| Formula | Symmetry | Case | Theory | Remark | Electron effective mass m* [mₑ] |
|---|---|---|---|---|---|
| Sn2Ge2SSe3 | Pm | +3% biaxial strain in the (001) plane | optB88-vdW | doubtful | 0.38 |